Simulation summary

Formula, Symmetry, System, Theory, ΔEf [eV]
Ba2Ru7O18, P-1, "neutral V_{O} defect, O-rich", r²SCAN, 3.06
Fe7Ti3O15, Cc, "neutral V_{O} defect, O-rich", r²SCAN, 4.37
Cu2ScO4, C2/c, "neutral V_{O} defect, O-rich", r²SCAN, 2.17
Y2Zr2N3, C2/m, "neutral V_{N} defect, N-rich", r²SCAN, 4.54